Formula & Symmetry & Functional & Result & lab value \\
\hline
rhombohedral Sn2TeI2 & #166 & HSE06+D3 & calculated least direct gap 1.13 eV; density 5.80 g/cm³; energy above competing phases 21 meV/atom & - \\
chalcopyrite CuAlSe2 & I-42d & HSE06 hybrid DFT & calculated least direct gap 2.28 eV; calculated band gap with spin-orbit coupling 2.24 eV & band gap = 2.67 eV (direct), band gap = 2.67 eV (chalcopyrite, 298 K) \\